Simulation summary

| Formula | Space group | Case | Functional | Remark | Result |
|---|---|---|---|---|---|
| MgAgF4 (001) | P21/c, #14 | 10.8 Å film | DFT-PBEsol | - | surface energy 0.50 J/m2 |
| Rb2ZnGe | Cmcm | neutral Ge vacancy, 32-atom cell | WC | - | calculated largest energy gap near the Fermi level 0.223 eV; calculated energy of the lowest unoccupied state relative to the highest occupied state 0.000 eV |
| Pb8S3Se3Te2 | Pm | Sn substituting for Pb (site 1 of 8), 1 in 16 | DFT-r2SCAN | - | substitution energy E_sub 0.54 eV |
| CsSnF2Br (010) | Cm, #8 | 10.7 Å film | DFT-HSE06 | - | VBM depth below vacuum 6.12 eV |
| trirutile zinc tantalate (001) | - | 9.2 Å film | OFR2 | - | E_vac − E_CBM 4.62 eV |
| HfZrCSb (11-20) | P-3m1, #164 | 8.5 Å film | BEEF-vdW | doubtful: it includes the strain energy of another functional's geometry | surface energy 1.73 J/m2 |
| W4Cr5 | I4/mmm, #139 | - | MACE-MPA-0 (machine-learned potential) | - | elastic modulus C44 97.75 GPa; Poisson's ratio from the Hill-averaged bulk and shear moduli 0.327; polycrystalline P-wave velocity 5.832 km s⁻¹; transverse acoustic velocity vT in polycrystalline form 2.957 km s⁻¹; elastic-constant Debye temperature TD 410.6 K |
| WPt3Cu2 | P4/mmm | - | PET-OMat-S (machine-learned potential) | - | volume per atom 14.4 Å³/atom |